Computed values

LaCl3(10-10), ligand transfer Cl* + Hacac → acac* + HCl, which hands acac to a top La atom (originally bonded to 8 Cl), 1.96 nm² cell by r²SCAN+rVV10 -> Bader charge of the reacting Cl at the TS -0.42 e, Bader charge of the reacting H at the TS 0.39 e, Bader charge of the reacting O at the TS -1.26 e